Computed values

| Crystal | Symmetry | Functional | Remark | E_f [eV atom⁻¹] |
|---|---|---|---|---|
| BaSiGe | P2/c | DFT-HSE06 | doubtful: it includes the strain energy of another functional's geometry | -0.45 |